1. Ni2GeSi in Pmn21: SevenNet-0 (machine-learned potential) bulk modulus 149 GPa